MoO₂S₂W (space group P-6m2), Al_Mo, under -1% of biaxial strain in the (0001) plane (on the ordered crystal's own axes), 1 in 4 / PET-MAD-S 1.6 (machine-learned potential) (remark: doubtful: it includes the strain energy of another functional's geometry) / substitutional energy 0.80 eV
Ge₅Si₇ (space group R3), P_Ge (site 5 of 5), 1 in 10 / GGA-PBEsol / substitutional energy 0.23 eV
Cd3Hg2Te5 (space group Cm), Bi substituting for Cd (site 3 of 3), 1 in 9 / PBE+D3(BJ) (remark: doubtful: it includes the strain energy of another functional's geometry) / substitutional energy 1.64 eV
C₂MoSi (space group P-4m2), Al_Mo, 1 in 8 / LDA (remark: doubtful: it includes the strain energy of another functional's geometry) / substitutional energy -1.85 eV
CdMgS₂ (space group R3m), As_S (next to 1 Cd and 3 Mg), 1 in 14 / SCAN (remark: doubtful: it includes the strain energy of another functional's geometry) / substitutional energy 3.37 eV
Ga₂NiO₄ (space group R3m), Fe_Ni (4-fold site), 1 in 4 / GGA-PBE (remark: doubtful) / substitutional energy -0.96 eV
moncheite (PtTe₂), Bi_Te, 1 in 18 / PET-MAD-S 1.6 (machine-learned potential) (remark: doubtful: it includes the strain energy of another functional's geometry) / substitutional energy 0.00 eV
GeRu₄Si₃ (space group R3), In_Ge, 1 in 4 / GGA-PBE (remark: doubtful: it includes the strain energy of another functional's geometry) / substitutional energy 1.52 eV
Mo₇W (space group Im-3m), Ta_W, 1 in 4 / GGA-PBEsol / substitutional energy -0.53 eV
Ga4Al3As7 (space group Cm), Ge substituting for Al (site 2 of 3), 1 in 6 / GGA-PBEsol (remark: doubtful: it includes the strain energy of another functional's geometry) / substitutional energy 1.53 eV
famatinite-type Cu₃SbSe₄, Br_Se, 1 in 16 / PBE+D3(BJ) (remark: doubtful: it includes the strain energy of another functional's geometry) / substitutional energy -0.42 eV
CdSSeZn (space group Pmm2), As_S, 1 in 8 / r²SCAN / substitutional energy 2.47 eV